First-principles data

| compound | symmetry | method | result |
|---|---|---|---|
| Pd7Sb3 | C2/m | r2SCAN meta-GGA | mean net atomic charge of Pd from Bader analysis -0.24 e; mean net atomic charge of Sb from Bader analysis 0.57 e |
| Pa2O2Se2S | R-3m, rhombohedral | r2SCAN+rVV10 | mean net atomic charge of Pa from Bader analysis 2.54 e; mean net atomic charge of O from Bader analysis -1.21 e; mean net atomic charge of Se from Bader analysis -0.77 e; mean net atomic charge of S from Bader analysis -1.12 e |
| K2NaIrF6 | Fm-3m | r2SCAN meta-GGA | mean net atomic charge of K from Bader analysis 0.91 e; mean net atomic charge of Na from Bader analysis 0.90 e; mean net atomic charge of Ir from Bader analysis 1.70 e; mean net atomic charge of F from Bader analysis -0.74 e |
| CsCu3Zn2V2O10Cl | C2, monoclinic | r2SCAN+U | mean net atomic charge of Cs from Bader analysis 0.92 e; mean net atomic charge of Cu from Bader analysis 1.21 e; mean net atomic charge of Zn from Bader analysis 1.42 e; mean net atomic charge of V from Bader analysis 2.29 e; mean net atomic charge of O from Bader analysis -1.12 e; mean net atomic charge of Cl from Bader analysis -0.75 e |
| Mg3Pt5 | Cmmm, orthorhombic | r2SCAN meta-GGA | mean net atomic charge of Mg from Bader analysis 1.63 e; mean net atomic charge of Pt from Bader analysis -0.98 e |
| SrAl2Te4 | Cccm, orthorhombic | r2SCAN+rVV10 | mean net atomic charge of Sr from Bader analysis 1.53 e; mean net atomic charge of Al from Bader analysis 2.00 e; mean net atomic charge of Te from Bader analysis -1.38 e |
| SrY12Ni6 | Im-3, cubic | r2SCAN meta-GGA | mean net atomic charge of Sr from Bader analysis 0.69 e; mean net atomic charge of Y from Bader analysis 0.93 e; mean net atomic charge of Ni from Bader analysis -1.99 e |
| PaNbVO6 | P-31c | r2SCAN+U | mean net atomic charge of Pa from Bader analysis 2.89 e; mean net atomic charge of Nb from Bader analysis 2.90 e; mean net atomic charge of V from Bader analysis 1.65 e; mean net atomic charge of O from Bader analysis -1.24 e |
| MnRh2Zn6 | C2/m, monoclinic | r2SCAN meta-GGA | mean net atomic charge of Mn from Bader analysis 0.70 e; mean net atomic charge of Rh from Bader analysis -0.76 e; mean net atomic charge of Zn from Bader analysis 0.14 e |
| Hf4Mo2C3As3 | C2/c | r2SCAN meta-GGA | mean net atomic charge of Hf from Bader analysis 1.85 e; mean net atomic charge of Mo from Bader analysis 1.03 e; mean net atomic charge of C from Bader analysis -1.93 e; mean net atomic charge of As from Bader analysis -1.22 e |
| BaOs2O8 | C2/m, monoclinic | r2SCAN+rVV10 | mean net atomic charge of Ba from Bader analysis 1.75 e; mean net atomic charge of Os from Bader analysis 2.60 e; mean net atomic charge of O from Bader analysis -0.87 e |
| AgCuRe2O8 | C2/m, monoclinic | r2SCAN+rVV10 | mean net atomic charge of Ag from Bader analysis 0.72 e; mean net atomic charge of Cu from Bader analysis 1.07 e; mean net atomic charge of Re from Bader analysis 2.87 e; mean net atomic charge of O from Bader analysis -0.94 e |
| Pd3Zn3Al | R-3m, rhombohedral | r2SCAN meta-GGA | mean net atomic charge of Pd from Bader analysis -0.95 e; mean net atomic charge of Zn from Bader analysis 0.40 e; mean net atomic charge of Al from Bader analysis 1.64 e |
| Ag2ZnI3Br | Pmn21, orthorhombic | r2SCAN+rVV10 | mean net atomic charge of Ag from Bader analysis 0.37 e; mean net atomic charge of Zn from Bader analysis 0.86 e; mean net atomic charge of I from Bader analysis -0.36 e; mean net atomic charge of Br from Bader analysis -0.52 e |
| Ba4As2P | I-42d | r2SCAN+rVV10 | mean net atomic charge of Ba from Bader analysis 1.27 e; mean net atomic charge of As from Bader analysis -1.67 e; mean net atomic charge of P from Bader analysis -1.74 e |
| Ca2Al3Si | R-3m, rhombohedral | r2SCAN meta-GGA | mean net atomic charge of Ca from Bader analysis 1.27 e; mean net atomic charge of Al from Bader analysis -0.20 e; mean net atomic charge of Si from Bader analysis -1.93 e |